Computed values

crystal & case & functional & remark & result \\
\hline
EtOH adsorbed on bare anatase TiO2(101) & coverage 0.86 per nm², intact & RPA@PBEsol//r2SCAN+rVV10 & - & adsorption energy (negative if bound) -1.06 eV \\
N2 adsorbed on Si-terminated CoSi2(111) & - & optB88-vdW//rev-vdW-DF2 & the same calculation in rev-vdW-DF2 missed its lab check & adsorption energy E_ads (negative = bound) -0.13 eV; formation energy referenced to gas-phase NH₃ and H₂ 1.42 eV \\
NH3 adsorbed on Si-terminated IrSi(011) (axes b < a < c) & - & RPBE//rev-vdW-DF2 & the same calculation in rev-vdW-DF2 missed its lab check & adsorption energy E_ads (negative = bound) -0.83 eV \\
CH3NCCH2 adsorbed on Ru(10-11) & - & rev-vdW-DF2 & this method missed its lab check & adsorption energy E_ads (negative = bound) -3.52 eV; reaction energy to form it from the gases CH₄, NH₃ and H₂ 1.59 eV \\
H₂O adsorbed on bare θ-TaN(0001), ending in Ta & coverage 1.12 per nm², intact & vdW-DF2 & the same calculation in r2SCAN+rVV10 missed its lab check; the surface is metastable, as it has a lower form; at best metastable, as a reacted form is lower in r2SCAN+rVV10 & adsorption energy (negative if bound) -0.63 eV \\
C₆H₆ on the Si-terminated C49-TiSi₂(021) surface (a < c < b) & - & optB88-vdW//rev-vdW-DF2 & the same calculation in rev-vdW-DF2 missed its lab check & adsorption energy E_ads (negative = bound) -0.58 eV; formation energy referenced to gas-phase CH₄ and H₂ 5.69 eV \\
atomic F adsorbed on amorphous SiO2 with 4.1 F per nm² & coverage 0.69 per nm² & rev-vdW-DF2//r2SCAN+rVV10 & not checked against measurements; one small patch, and a learned potential made the glass; the surface is metastable, as it has a lower form; a bond of the surface opens & adsorption energy (negative if bound) -1.90 eV; E_ads (vs. ½ F₂) -0.72 eV \\
InEt3 adsorbed on hydroxylated wurtzite ZnO(0001), with 5.6 bridging OH per nm² & coverage 0.92 per nm², intact & r2SCAN+rVV10 & not checked against measurements; the slab has an unscreened polarization field; at best metastable, as a reacted form is lower in r2SCAN+rVV10; a bond of the surface opens & adsorption energy (negative if bound) -1.84 eV \\
adsorbed InCl₃ on β-Si₃N₄(0001) with surface densities of 6.0 nm⁻² NH₂ and 6.0 nm⁻² NH & coverage 0.67 per nm², intact & r2SCAN+rVV10 & not checked against measurements; counts from the monomer, though the vapour can be largely dimers & adsorption energy (negative if bound) -2.03 eV \\
N₂H₄ adsorbed on the clean Cu₂O(111) surface & coverage 0.81 per nm², intact & ωB97M-V//r2SCAN+rVV10 & - & adsorption energy (negative if bound) -1.89 eV \\
SiF₄ adsorbed on H-terminated Ge(100)-(2×1) with one H per dimer atom & coverage 0.78 per nm², intact & RPBE-D3//r2SCAN+rVV10 & not checked against measurements & adsorption energy (negative if bound) -0.20 eV \\
CO adsorbed on Si(100)-(2×1), with one F on each dimer atom & coverage 0.85 per nm², intact & ωB97M-V//r2SCAN+rVV10 & not checked against measurements; at best metastable, as a reacted form is lower in r2SCAN+rVV10 & adsorption energy (negative if bound) -0.27 eV \\
SiMeCl3 adsorbed on hydroxylated monoclinic ZrO2(-111), with 4.5 bridging OH per nm² & coverage 0.75 per nm², intact & ωB97M-V//r2SCAN+rVV10 & not checked against measurements; partly dissociated, with a bond stretched by over 18%; at best metastable, as a reacted form is lower in r2SCAN+rVV10; a bond of the surface opens & adsorption energy (negative if bound) -1.97 eV \\
cyclopentadiene adsorbed on Ir(211) & - & RPBE//rev-vdW-DF2 & the same calculation in rev-vdW-DF2 missed its lab check & adsorption energy E_ads (negative = bound) -2.10 eV; formation energy referenced to gas-phase CH₄ and H₂ 4.40 eV \\
EtSH adsorbed on chlorinated monoclinic HfO2(-111), with 2.3 terminal Cl and 6.9 bridging Cl per nm² & coverage 0.76 per nm², intact & r2SCAN+rVV10 & not checked against measurements & adsorption energy (negative if bound) -0.42 eV \\
pyridine adsorbed on bare hexagonal La2O3(0001) & coverage 0.83 per nm², intact & HSE06-D3//r2SCAN+rVV10 & - & adsorption energy (negative if bound) -0.96 eV \\
aniline adsorbed on Si0.5Ge0.5(100)-(2×1), with one Cl on each dimer atom & coverage 0.82 per nm², intact & r2SCAN+rVV10 & not checked against measurements; one random arrangement of the alloy & adsorption energy (negative if bound) -0.46 eV \\
SiPh(OMe)3 adsorbed on bare TiN(100) & coverage 0.56 per nm², intact & vdW-DF2 & the same calculation in r2SCAN+rVV10 missed its lab check & adsorption energy (negative if bound) -1.40 eV \\
HF on freestanding 1L-WS₂ & coverage 0.72 per nm², intact & RPBE-D3//r2SCAN+rVV10 & not checked against measurements & adsorption energy (negative if bound) -0.15 eV \\
SiH2(NEt2)2 adsorbed on hydroxylated α-Al2O3(0001), with 15.3 bridging OH per nm² & coverage 0.73 per nm², intact & rev-vdW-DF2//r2SCAN+rVV10 & not checked against measurements & adsorption energy (negative if bound) -0.73 eV \\
cyclo[CH2CH2CH2CH2CH2] adsorbed on Co(0001) & - & r2SCAN+rVV10//rev-vdW-DF2 & the same calculation in rev-vdW-DF2 missed its lab check & adsorption energy E_ads (negative = bound) -0.61 eV; formation energy referenced to gas-phase CH₄ and H₂ 3.32 eV \\
TiCl4 adsorbed on bare tetragonal SrTiO3(001), SrO-ended & coverage 0.83 per nm², intact & ωB97M-V//r2SCAN+rVV10 & not checked against measurements; the real surface's reconstruction is left out; a bond of the surface opens & adsorption energy (negative if bound) -4.75 eV \\
MoCl₅(ads) on Mo₅Si₃(110) with Si termination & - & rev-vdW-DF2 & this method missed its lab check & adsorption energy E_ads (negative = bound) -3.91 eV; formation energy relative to Mo(s), HCl(g) and H₂(g) -4.58 eV \\
Si₂H₆* on Ni/Si-terminated NiSi(111) with Si* preadsorbed at 2.6 nm⁻² & 1.16 nm² cell & RPBE//rev-vdW-DF2 & the same calculation in rev-vdW-DF2 missed its lab check on clean surfaces & adsorption energy E_ads (negative = bound) 0.23 eV \\
MoOBr4 adsorbed on Mo/N-terminated β-Mo2N(001) & - & RPBE//rev-vdW-DF2 & the same calculation in rev-vdW-DF2 missed its lab check & adsorption energy E_ads (negative = bound) -4.39 eV; E_f (vs. Mo(s), HBr(g), H₂O(g), H₂(g)) -5.34 eV \\
HNMe2 adsorbed on bare amorphous InGaZnO4 & coverage 0.86 per nm², intact & r2SCAN+rVV10 & not checked against measurements; one small patch, and a learned potential made the glass & adsorption energy (negative if bound) -1.93 eV \\
W(110) with adsorbed CF₃ and no other surface species or termination layer & coverage 0.88 per nm², intact & vdW-DF2 & the same calculation in r2SCAN+rVV10 missed its lab check; at best metastable, as a reacted form is lower in r2SCAN+rVV10 & adsorption energy (negative if bound) -2.29 eV \\
AlMe2Cl on clean IrO₂(110) & coverage 0.83 per nm², intact & r2SCAN+rVV10 & this method missed its lab check; the thin slab distorts; counts from the monomer, though the vapour can be largely dimers; at best metastable, as a reacted form is lower in r2SCAN+rVV10 & adsorption energy (negative if bound) -3.47 eV \\
HCHO adsorbed on the clean RuAl(110) surface & coverage 1.00 per nm², intact & rev-vdW-DF2 & the same calculation in r2SCAN+rVV10 missed its lab check & adsorption energy (negative if bound) -1.73 eV \\
SiMe2(NMe2)2 adsorbed on 4H-SiC(0001), with one OH on each top Si atom & coverage 1.02 per nm², intact & HSE06-D3//r2SCAN+rVV10 & not checked against measurements; an idealized termination & adsorption energy (negative if bound) -0.59 eV \\
WO₂Cl/t-WSi₂(112) (Si-terminated) & - & rev-vdW-DF2 & this method missed its lab check & adsorption energy E_ads (negative = bound) -4.80 eV; E_f (vs. W(s), HCl(g), H₂O(g), H₂(g)) -3.03 eV \\
Mo((CH3)3CN)2(N(CH3)2)2 adsorbed on Si-terminated Mo3Si(110) & - & optB88-vdW//rev-vdW-DF2 & the same calculation in rev-vdW-DF2 missed its lab check & adsorption energy E_ads (negative = bound) -3.19 eV; E_f (vs. Mo(s), CH₄(g), NH₃(g), H₂(g)) 6.94 eV \\